Calculated properties

Formula	Space group	Functional	Result
AgLa2FeO6	P21/c	DFT-PBE	calculated density 6.71 g/cm^3; E<sub>hull</sub> (compound itself excluded from the hull) -24 meV atom⁻¹; cohesive energy of the solid 5.61 eV per atom
CsPd<sub>2</sub>Sb<sub>2</sub>	I4/mmm	r2SCAN+rVV10	calculated density 6.68 g/cm^3; E<sub>hull</sub> (compound itself excluded from the hull) 66 meV atom⁻¹; cohesive energy of the solid 3.53 eV per atom; total density of states (TDOS) at E<sub>F</sub> 0.47 per eV per atom
Sr<sub>8</sub>Ni<sub>8</sub>O<sub>23</sub>	P1	r2SCAN+U	calculated density 5.29 g/cm^3; E<sub>hull</sub> (compound itself excluded from the hull) 27 meV atom⁻¹
Tl<sub>2</sub>Hg<sub>2</sub>CdTe<sub>4</sub>	Cc	r2SCAN+rVV10	calculated density 8.21 g/cm^3; E<sub>hull</sub> (compound itself excluded from the hull) 22 meV atom⁻¹; cohesive energy of the solid 2.24 eV per atom
Na<sub>4</sub>Ra<sub>2</sub>SnAs<sub>4</sub>	P6<sub>1</sub>	r2SCAN+rVV10	calculated density 4.67 g/cm^3; cohesive energy of the solid 2.89 eV per atom
Sr<sub>2</sub>FeRuO<sub>6</sub>	I4/mmm	r2SCAN+U	calculated density 5.86 g/cm^3
CoFeVO5	C2/c	r2SCAN+U	calculated density 4.21 g/cm^3; E<sub>hull</sub> (compound itself excluded from the hull) 35 meV atom⁻¹
sulvanite-type copper niobium selenide	-	DFT-PBE	calculated density 5.31 g/cm^3; E<sub>hull</sub> (compound itself excluded from the hull) -121 meV atom⁻¹; cohesive energy of the solid 4.03 eV per atom